{"compound": "the reaction Ir(hfac)(CO)2* → Ir(CF3C(O)CC(CF3)O)(CO)2* + H* on Ir(211) precovered with 7.7 CO per nm²", "system": "1.82 nm² cell, hfac: hexafluoroacetylacetonate", "method": "rev-vdW-DF2", "remark": "this method missed its lab check on clean surfaces' barriers; it may split as it lands", "barrier height from the adsorbed reactant to the transition state [eV]": 1.50}
{"compound": "the reaction WO(C2H5)F3* + H* → WOF3* + C2H6* on W(110)", "method": "rev-vdW-DF2", "remark": "this method missed its lab check", "transition-state energy relative to the separately adsorbed reactants [eV]": 1.15}